Q: What does HSE06 give for neutral Mo on the Ta site in Mo₂W₃Ta₂ (C2/m) (28-atom cell, from the pure elements) (remark: doubtful: it includes the strain energy of another functional's geometry)?
A: The ΔEf is 0.3 eV.

Q: What does rev-vdW-DF2 give for the neutral S vacancy (site 3 of 3) in PtNbS₃Se (Pm) (24-atom cell, from the pure elements)?
A: The ΔEf is 1.0 eV.

Task: estimate the r2SCAN result for the neutral B vacancy (next to 4 P) in AlB₂P₂As (P2₁) (48-atom cell, from the pure elements).
Answer: ΔEf 2.5 eV

Q: What does HSE06 give for the neutral Ga vacancy in GaLaSe₂ (C2) (32-atom cell, from the pure elements) (remark: doubtful: it includes the strain energy of another functional's geometry)?
A: The ΔEf is 0.7 eV.

Task: estimate the HSE06 result for the neutral Au vacancy in AgAu₂Pd₆ (C2/m) (36-atom cell, from the pure elements) (remark: doubtful: it includes the strain energy of another functional's geometry).
Answer: ΔEf 1.6 eV

Q: What does HSE06 give for the neutral Ti vacancy (site 4 of 4) in Al₁₁NbTi₄ (P4mm) (64-atom cell, from the pure elements) (remark: doubtful: it includes the strain energy of another functional's geometry)?
A: The ΔEf is 1.9 eV.

Q: What does PBEsol give for a neutral Y-on-In antisite (site 2 of 3) in Y6In5Ga (C2/m) (36-atom cell, from the pure elements)?
A: The ΔEf is 1.1 eV.

Task: estimate the LDA result for the neutral In vacancy in AlInMg₆ (P4/mmm) (32-atom cell, from the pure elements) (remark: doubtful: it includes the strain energy of another functional's geometry).
Answer: ΔEf 1.3 eV

Q: What does r2SCAN give for a neutral Au vacancy in Mg4Pt2PdAu (R-3m) (32-atom cell, from the pure elements)?
A: The ΔEf is 0.9 eV.

Task: estimate the LDA result for the neutral Se vacancy (site 3 of 3) in Zn₈S₅Se₃ (R3m) (48-atom cell, from the pure elements) (remark: doubtful: it includes the strain energy of another functional's geometry).
Answer: ΔEf 3.8 eV

Q: What does HSE06 give for a neutral P vacancy (site 1 of 2) in La6As2P3Se (P-1) (36-atom cell, from the pure elements) (remark: doubtful: it includes the strain energy of another functional's geometry)?
A: The ΔEf is 4.1 eV.

Q: What does HSE06 give for neutral In on the P site (site 7 of 7) in Al₃In₅P₇Sb (Pm) (32-atom cell, from the pure elements) (remark: doubtful: it includes the strain energy of another functional's geometry)?
A: The ΔEf is 2.8 eV.

Task: estimate the LDA result for neutral Cu on the In site in InCu₄Sb (F4̄3m) (24-atom cell, from the pure elements) (remark: doubtful: it includes the strain energy of another functional's geometry).
Answer: ΔEf 0.5 eV

Q: What does HSE06 give for neutral Ge on the Mn site (next to 3 Al, 2 Ge and 7 Mn) in AlMn₄Ge (Pmc2₁) (24-atom cell, from the pure elements) (remark: doubtful: it includes the strain energy of another functional's geometry)?
A: The ΔEf is 0.5 eV.

Q: What does SevenNet-l3i5 (machine-learned potential) give for neutral Zr on the Se site (next to 3 Li and 3 Mn) in Mn₂ZrLiSe₆ (P3̄m1) (30-atom cell, from the pure elements) (remark: doubtful: it includes the strain energy of another functional's geometry)?
A: The ΔEf is 2.3 eV.

Task: estimate the r²SCAN+rVV10 result for a neutral Nb-on-Ru antisite (site 2 of 2) in Nb5Ru3 (P4/mmm) (32-atom cell, Ru-rich) (remark: doubtful: it includes the strain energy of another functional's geometry).
Answer: ΔEf -0.3 eV

Task: estimate the r2SCAN result for a neutral P vacancy (next to 1 Ga and 3 In) in In2GaAlP4 (Pc) (32-atom cell, from the pure elements).
Answer: ΔEf 2.5 eV

Task: estimate the vdW-DF2 result for a neutral B interstitial in Ta2CrPd9 (P4/mmm) (24-atom cell, from the pure elements) (remark: doubtful: it includes the strain energy of another functional's geometry).
Answer: ΔEf 2.4 eV

Q: What does r²SCAN+rVV10 give for neutral Mn on the Si site in CoMnCrSi (F4̄3m) (32-atom cell, from the pure elements) (remark: doubtful: the run may have ended in a false, metastable or unconverged electronic or spin state)?
A: The ΔEf is 1.4 eV.

Q: What does r²SCAN+rVV10 give for neutral Ag on the Cr site in Cr₂NiAg₂Se₆ (C2/m) (33-atom cell, from the pure elements) (remark: doubtful: it includes the strain energy of another functional's geometry)?
A: The ΔEf is 2.4 eV.

Task: estimate the PET-OMat-S (machine-learned potential) result for a neutral As-on-In antisite in In2Al2P3As (Fmm2) (32-atom cell, from the pure elements).
Answer: ΔEf 1.6 eV

Q: What does HSE06 give for a neutral O interstitial defect in Zn₃Au₆Sr₂ (R3̄c) (44-atom cell, from the pure elements) (remark: doubtful: it includes the strain energy of another functional's geometry)?
A: The ΔEf is -1.2 eV.

Task: estimate the r2SCAN result for the neutral Ba vacancy (10-fold site) in Cd₂Ba₂Sb₃ (C2/m) (28-atom cell, from the pure elements).
Answer: ΔEf 4.4 eV

Task: estimate the PBEsol result for a neutral Sc self-interstitial in Sc₄GeSe₃ (I4/mmm) (32-atom cell, from the pure elements).
Answer: ΔEf 4.2 eV